normal spinel MgAl2O4, Cl in an interstitial position (Cl_i) by DD-RSH-CAM (remark: a lower state may be missing; a further charge may be stable; the guest may have taken a host atom's site; this method missed its lab check) => lowest stable charge state -1 e
a Ga dangling bond (backed by three N) near the interface of SiO2 on the polar faces of GaN, 0.7 Å into the GaN from interface 1, the Ga face, (0001), of GaN against SiO2, total charge 0, reaction: Ga• + H2O → Ga-OH + H by r2SCAN + transition-state theory with a kT/h prefactor (remark: one path at one site in one model; the released atom ends up bonded, not free; may include a change elsewhere in the stack; not checked against measurements) => log10 of the forward rate constant (s⁻¹) from the ZPE-corrected barrier at 125 °C -3.6, log10 of the forward rate constant (s⁻¹) from the ZPE-corrected barrier at 400 °C 3.4